Computed values

| compound | space group | functional | result |
|---|---|---|---|
| Sn2PtSSe5 | P3m1 | r2SCAN+rVV10+SOC | formation energy -0.43 eV per atom |
| trigonal In2SiGeO6 | P31m | DFT-LDA | mean electronic relative permittivity 3.949; long-wavelength refractive index (mean over directions) 1.987; birefringence (extraordinary less ordinary index) 0.066 |